Calculated properties

According to DFT (r2SCAN), the (11-20) surface of VGe2 (P6222) (6.3 Å film) has a calculated band gap of 0.00 eV.

At the vdW-DF-C09 level, WS3 (Pm-3m) shows a shear modulus (Hill average) of 43.83 GPa, a Young's modulus (Hill average) of 115.5 GPa, an elastic constant C11 of 243.0 GPa, an elastic constant C12 of 36.34 GPa, an elastic constant C44 of 22.55 GPa and a Poisson's ratio (Hill average) of 0.317.